* non-crystalline InGaZnO$_4$ formed by cooling at 270 kelvin per picosecond, O atom (bonded to 1 In, 1 Ga and 1 Zn; 3.41 Å from the defect) at an O vacancy (charge 0; the missing O was bonded to 1 In, 1 Ga and 1 Zn; nearest metals Ga at 1.6 Å, In at 2.4 Å, Zn at 2.5 Å, Zn at 2.8 Å and In at 3.0 Å): LAK on r²SCAN geometries (remark: such values missed their lab check; a learned potential made the glass; it may ionize in a larger cell) quadrupole coupling C_Q of ¹⁷O 4.60 MHz